With GFN1-xTB (tight binding), we obtain for ZrTi3O8 in C2/m (+2% biaxial strain in the (001) plane) a volume per atom of 10.0 Å³/atom.
Calculations on monoclinic In<sub>2</sub>GaAlO<sub>6</sub> in Cm (+1.5% axial strain in the [010] direction) with MACE-MPA-0 (machine-learned potential) yield a volume per atom of 12.4 Å³/atom.
With r²SCAN, we obtain for orthorhombic In<sub>4</sub>PAs<sub>3</sub> in Amm2 a calculated band gap of 0.28 eV.
With LDA, we obtain for fcc Sn a theoretical density of 7.635 g/cm3, a ⟨d<sub>NN</sub>⟩ of 3.318 Å, an a of 4.692 Å and a Sn-site bond length averaged over the 12 nearest neighbours of 3.318 Å. Experiment gives Sn (white tin, I41/amd) a density of 7.3 g/cm³ (293 K).
Calculations on monoclinic Ti<sub>5</sub>C<sub>2</sub>N<sub>3</sub> in C2/m (biaxially strained by +1.5% in the (001) plane) with PBE yield a volume per atom of 10.0 Å³/atom.
Calculations on MgSnO2 in P4mm (at 4 GPa) with r2SCAN+D3(BJ) yield an orientationally averaged effective hole mass (harmonic average) of 0.851 m₀.
With PET-OMat-S (machine-learned potential), we obtain for TiNbSi4 in F222 (-2.25% biaxial strain in the (001) plane) a volume per atom of 14.0 Å³/atom.
Calculations on MgCo6Ge6 in P6/mmm with r²SCAN yield a DOS near E<sub>F</sub> (about ±0.4 eV) of 0.438 states/eV per atom.
With PET-MAD-S 1.6 (machine-learned potential), we obtain for orthorhombic In<sub>2</sub>AlGaAs<sub>3</sub>Sb in Amm2 (Amm2 chemical order, 100% hetero-pairs) a volume per atom of 27.0 Å³/atom.
With PET-MAD-S 1.6 (machine-learned potential), we obtain for monoclinic Pt<sub>2</sub>Te<sub>2</sub>SeS in Pm a volume per atom of 23.5 Å³/atom.
Calculations on GaAlP2 in P-4m2 with PBE yield a volume per atom of 20.9 Å³/atom.
Calculations on rhombohedral ScInN<sub>2</sub> in R-3m (pressure: 8 GPa) with PBEsol yield a volume per atom of 11.5 Å³/atom.